Simulation summary

Formula, Space group, Case, Method, Remark, Electron affinity [eV], measured
Hf2ZrTiS8, -, sheet, HSE, -, 5.18, -
B1 cesium iodide, -, "(001) slab, thickness t = 7.8 Å", r2SCAN+D4, -, 1.06, CsI (Pm-3m): electron affinity 0.1 eV
cubic strontium fluoride, #225, "(111) slab, thickness t = 10.2 Å", r²SCAN, -, 0.88, -
rhombohedral MgO2Zn, #166, "(10-10) slab, thickness t = 5.3 Å", HSE06@PBE, -, 3.59, -
tetragonal HfO4Zr, #119, "(100) slab, thickness t = 8.1 Å", HSE06@PBE, -, 2.09, -
trigonal Ga2SSe, #156, "2D sheet, 3-layer stack", LDA, doubtful, 4.40, -
rhombohedral zinc tin nitride, #160, "(11-20) slab, thickness t = 8.5 Å", GGA-PBE, -, 4.95, -
trigonal CGeSi2, #156, "(11-20) slab, thickness t = 3.4 Å", GGA-PBE, -, 4.34, -
orthorhombic CaO4Zn3, #38, "(010) slab, thickness t = 11.8 Å", r²SCAN, -, 3.72, -
zinc-blende gallium arsenide, #216, "(110) slab, thickness t = 8.2 Å", HSE06@PBE, -, 3.60, "electron affinity 4.07 eV (single crystal, (110) face, photoelectric threshold minus gap)"
trigonal HfSSe, #156, "2D sheet, 2-layer stack", LDA, doubtful, 5.33, -
GaTe, -, sheet, r²SCAN, -, 3.71, -
rhombohedral AlGa4P5, #160, "(11-20) slab, thickness t = 5.7 Å", LDA, -, 5.34, -
orthorhombic lanthanum scandate, -, "(100) slab, thickness t = 5.8 Å", GGA-PBEsol, -, 2.02, -
rock-salt lithium fluoride, -, "(001) slab, thickness t = 16.0 Å", PBE+D3(BJ), -, 0.80, "LiF (Fm-3m): electron affinity 1 eV (nanostructure, 15 nm nanocrystalline film on Si(001), not epitaxial, (e)"
monoclinic HfSSe5Sn2, #8, "2D sheet, 2-layer stack", HSE06@PBE, doubtful, 5.46, -
GeSiO4, Cmmm, "(100) surface, 9.1 Å film", HSE06@PBE, -, 4.59, -
trigonal Al3AsSb2, #156, "(11-20) slab, thickness t = 6.4 Å", GGA-PBE, -, 4.89, -
cotunnite hafnium oxide, -, "(001) slab, thickness t = 6.5 Å", GGA-PBE, -, 3.56, HfO2 (phase not stated): electron affinity 2.5 eV
PS11Se12W12, -, 2D sheet, HSE, doubtful, 4.89, -
InGaSSe, -, sheet, GGA-PBEsol, -, 4.48, -
CuPt-ordered Ga2PAs, R3m, "(11-20) surface, 3.9 Å film", LDA, -, 3.97, -
monoclinic GeSi3, #10, "(001) slab, hydrogen-terminated film, 13.5 Å thick", GGA-PBEsol, -, 3.79, -
orthorhombic Ge2SSe, #26, "2D sheet, layer number N = 1", HSE06@PBE, -, 3.10, -
monoclinic Al2AsGa2P3, #8, "(010) slab, thickness t = 9.8 Å", r²SCAN, -, 4.40, -
monoclinic Mo3SSe7W, #8, "2D sheet, 2-layer stack", optB86b-vdW, doubtful, 4.22, -
monoclinic gallium niobate, #12, "(001) slab, thickness t = 18.9 Å", r²SCAN, -, 3.48, -
trigonal SSe2TeZn4, #156, "(11-20) slab, thickness t = 10.2 Å", GGA-PBEsol, -, 3.87, -
GeBi2Te4, R3m, "sheet, 1 layer", rev-vdW-DF2, doubtful, 4.42, -
wurtzite AlSb, P63mc, "(11-20) surface, 8.7 Å film", WC, -, 3.66, AlSb (F-43m): electron affinity 3.64 eV
trigonal GeSiSn2, #156, "(11-20) slab, hydrogen-terminated film, 8.6 Å thick", GGA-PBEsol, -, 3.71, -
wurtzite aluminum arsenide, #186, "(11-20) slab, thickness t = 8.1 Å", GGA-PBE, -, 3.76, "AlAs (zincblende, F-43m): electron affinity 3.5 eV (298 K)"